Mg2CdZnO4 (P3m1), P3m1 order with 10% unlike pairs by DFT-r2SCAN (remark: doubtful: it includes the strain energy of another functional's geometry) → relative energy vs. the P3m1 ordering with 40% heteroatomic pairs 5.063 meV per atom
Cd$_{4}$S$_{2}$SeTe (P3m1), P3m1 order with 10% unlike pairs by Stillinger-Weber (force field) → relative energy vs. the P3m1 ordering with 40% heteroatomic pairs -0.272 meV per atom